Calculated properties

gaseous Sn(O)Me, name: methyloxotin
functional: ωB97M-V//ωB97X-D3(BJ)
remark: not checked against measurements
adiabatic ionization potential with rearrangement of the cation: 5.26 eV
vertical electron affinity (VEA): 2.12 eV
AEA: 2.23 eV
anion vertical detachment energy: 2.26 eV

gaseous Ga(NH2)3, name: triamidogallium
functional: ωB97M-V//ωB97X-D3(BJ)
remark: the ion is at best metastable
Ga 4p weight in the excess-electron MO of the relaxed anion: 29 %
N 2p weight in the excess-electron MO of the relaxed anion: 23 %
Ga 4s weight in the excess-electron MO of the relaxed anion: 21 %
H 1s weight in the excess-electron MO of the relaxed anion: 5 %
residual weight of the relaxed anion's extra-electron orbital after projecting out the occupied free-atom shells: 20 %
rms radius of the added electron's orbital at the anion equilibrium geometry: 2.5 angstrom

SbEt3 adsorbed on bare Cu(111), coverage 0.67 per nm², intact
functional: vdW-DF2
remark: the same calculation in r2SCAN+rVV10 missed its lab check
adsorption energy (negative if bound): -0.95 eV

Ge,Ti-codoped polar orthorhombic Hf₀.₅Zr₀.₅O₂ (Pca2₁) with 3.12% Ge and 3.12% Ti on the cation sites, stress-free, one quasi-random Hf15Zr15GeTiO64 cell, single domain, axis 1 the long one and 3 along the polarization as counted from fluorite
functional: LDA
remark: not checked against measurements
d33: -2.9 pm/V
d31: -3.0 pm/V
d32: -2.4 pm/V
d15: -3.6 pm/V
d24: 10.2 pm/V
d33,f of a substrate-clamped film along the c axis: -4.62 pm/V